Simulation summary

an interstitial Cu atom in porous organosilicate glass (SiCOH) with two methyls per three Si atoms (charge 0, mean over cells) was studied in DD-PBE0 on r2SCAN geometries (remark: not checked against measurements; the glass is a bond-switching model), where its barrier to migrate 10 Å from its lowest site equals 0.05 eV.
(1,3-cyclohexadiene)(p-cymene)ruthenium adsorbed on a full inhibitor layer of acetic acid (bound by AcOH + OH* → C2H3O2* + H2O; 3.4 per nm²), less one molecule per cell, on amorphous SiO2 surface bearing 4.1 OH groups per nm² (1.45 nm² cell) was studied in r2SCAN+rVV10 (remark: not checked against measurements; one patch of a glass that a learned potential made; the slab has a lower form), where its molecular adsorption energy (negative if bound) equals -0.93 eV.